Calculated properties

clean (110) surface of molybdenum, surface Mo atom (bonded to 10 Mo, and to 2 C of the adsorbate; 0.2 Å above the adsorbate-free surface's top heavy atom; one of 2 alike) beside intact adsorbed MgCp2, θ = 0.89 nm⁻²
functional: RPBE ΔSCF on r2SCAN+rVV10 geometries
remark: its lab check passed, but had no case like this; partly dissociated, with a bond stretched by over 18%
core-level Mo 3d5/2 binding energy (from the Fermi level, calibrated to one measured line): 227.80 eV
core-level Mo 3d5/2 binding-energy shift (relative to the substrate's own line): -0.09 eV